Simulation summary

r2SCAN+rVV10 run on β-thorium(IV) chloride finished: shear modulus G = 20.5 GPa, Young's modulus E = 52.6 GPa, Poisson's ratio σ = 0.28, mass density = 4.60 g cm⁻³, bulk modulus of elasticity = 37.0 GPa, Ranganathan–Ostoja-Starzewski anisotropy index = 1.6; vs observed: density 4.59 g/cm³ (tetragonal, 298 K)
r²SCAN run on PdRhYLa [Amm2, orthorhombic] finished: shear modulus G = 23.7 GPa, Young's modulus E = 65.0 GPa, Poisson's ratio σ = 0.37, mass density = 7.88 g cm⁻³, bulk modulus of elasticity = 82.1 GPa, Ranganathan–Ostoja-Starzewski anisotropy index = 2.0